formula	functional	remark	result
CH3NCH2 adsorbate on the Ni/Si-terminated NiSi(111) facet	rev-vdW-DF2	-	shortest interfacial C–Si bond, adsorbate C to surface Si 1.95 Å; shortest interfacial N–Si bond, adsorbate N to surface Si 1.94 Å; C–H bond distance in the adsorbate 1.10 Å; max. C-N bond length (adsorbate) 1.51 Å
HCHO/C54-TiSi2(111) (Si-terminated)	rev-vdW-DF2	-	shortest interfacial C–Si bond, adsorbate C to surface Si 2.06 Å; shortest interfacial C–Ti bond, adsorbate C to surface Ti 2.52 Å; shortest interfacial O–Si bond, adsorbate O to surface Si 1.76 Å; shortest interfacial O–Ti bond, adsorbate O to surface Ti 2.17 Å; C–H bond distance in the adsorbate 1.10 Å; C–O bond distance in the adsorbate 1.46 Å
CH3CH2CHCH2 on the Si-terminated PtSi(011) surface (axes b < a < c)	rev-vdW-DF2	-	shortest interfacial C–Si bond, adsorbate C to surface Si 1.94 Å; d_max(C-C) within the adsorbate 1.57 Å
CHCHNH2* on Si-terminated NiSi2(111)	rev-vdW-DF2	-	shortest interfacial C–Si bond, adsorbate C to surface Si 1.84 Å; C–H bond distance in the adsorbate 1.09 Å; intramolecular C–C bond length of the adsorbed species 1.36 Å; C–N bond distance in the adsorbate 1.36 Å; max. N-H bond length (adsorbate) 1.02 Å
CH3 adsorbed on Si-terminated tetragonal MoSi2(112)	rev-vdW-DF2	-	shortest interfacial C–Si bond, adsorbate C to surface Si 1.90 Å; C–H bond distance in the adsorbate 1.10 Å
CO2* on Si-terminated NbSi2(10-12)	rev-vdW-DF2	the surface itself rearranges; some starts fell apart, so it may be short-lived	shortest interfacial C–Si bond, adsorbate C to surface Si 1.95 Å; shortest interfacial O–Nb bond, adsorbate O to surface Nb 2.14 Å; max. O-C bond length (adsorbate) 1.40 Å
CH3CH2CH2CH2 adsorbate on the Co/Si-terminated CoSi2(110) facet	rev-vdW-DF2	-	shortest interfacial C–Si bond, adsorbate C to surface Si 1.94 Å; d_max(C-C) within the adsorbate 1.53 Å
CH2CO on the Si-terminated IrSi(011) surface (axes b < a < c)	rev-vdW-DF2	-	shortest interfacial C–Si bond, adsorbate C to surface Si 2.04 Å; shortest interfacial C–Ir bond, adsorbate C to surface Ir 2.01 Å; shortest interfacial O–Si bond, adsorbate O to surface Si 1.78 Å; C–H bond distance in the adsorbate 1.10 Å; intramolecular C–C bond length of the adsorbed species 1.45 Å; C–O bond distance in the adsorbate 1.33 Å